Calculated properties

Q: What does HSEsol give for tetragonal Ti-Mo-Ru-Co compound Ti3MoRu3Co in P4mm (+2% isotropic strain within the (100) plane)?
A: The calculated band gap is 0.00 eV.

Task: estimate the MACE-MPA-0 (machine-learned potential) result for Sb2Ir2O7 in Fd-3m.
Answer: E_f -1.09 eV/atom

Task: estimate the MACE-MPA-0 (machine-learned potential) result for monoclinic molybdenum cobalt iridium silicide (MoCo2IrSi5) in Cm.
Answer: E_f -0.36 eV/atom

Task: estimate the PET-OMAD-S (machine-learned potential) result for tetragonal Ca-Cd-Al compound Ca5Cd4Al in P4/mmm.
Answer: E_f -0.34 eV/atom

Task: estimate the PET-OMat-S (machine-learned potential) result for tetragonal lanthanum tin selenide (La4SnSe3) in I4/mmm.
Answer: mean atomic volume 30.4 Å³/atom

Q: What does PBEsol give for RbNaMoF6 in P312?
A: The magnetization M is 0.22 μB/atom.

Task: estimate the r2SCAN-L result for tetragonal Ti-Mn-Rh compound Ti4Mn3Rh in P4/mmm (remark: doubtful: it includes the strain energy of another functional's geometry).
Answer: E_f -0.42 eV/atom

Task: estimate the PET-OMat-S (machine-learned potential) result for orthorhombic tantalum niobium arsenide (TaNbAs2) in Imm2 (+2.4% equibiaxial strain in (001), other strain components zero) (remark: without LO-TO splitting).
Answer: ω_max(Γ) 245 cm⁻¹

Task: estimate the SevenNet-l3i5 (machine-learned potential) result for tetragonal Ta-Mn-Pt compound Ta2MnPt9 in P4/mmm (same cell size and shape as Zr2MnPt9).
Answer: bulk modulus B 199 GPa

Q: What does rev-vdW-DF2 give for monoclinic zirconium titanium sulfide (ZrTiS4) in C2/m?
A: The GH is 28.24 GPa, the Young's modulus (Voigt–Reuss–Hill average) is 68.46 GPa and the ν_VRH is 0.212.

Task: estimate the r2SCAN+D3(BJ) result for trigonal Hf2Ta2S5Se3 in P3m1.
Answer: E_f -1.40 eV/atom

Q: What does PBEsol give for tetragonal TiGeO4 in P-4m2 (same cell size and shape as HfGeO4) (remark: doubtful)?
A: The hole effective mass (harmonic mean over directions) is 1.487 m₀.

Q: What does PET-OMat-S (machine-learned potential) give for tetragonal Ta-Nb-W-Al compound TaNb5W4Al2 in I4mm?
A: The E_f is -0.08 eV/atom.

Q: What does PBEsol give for tetragonal Al-Ru-Cu compound Al2RuCu2 in I4/mmm (same cell size and shape as Al2CoCu2)?
A: The D(E) averaged from about 0.2 eV below to about 0.2 eV above EF is 0.295 states/eV per atom.

Q: What does HSE06+D3(BJ) give for WTa2S4Se2 in P-6m2?
A: The calculated band gap is 0.00 eV.

Task: estimate the PBEsol result for orthorhombic Ti-W compound TiW3 in Immm.
Answer: mean atomic volume 15.6 Å³/atom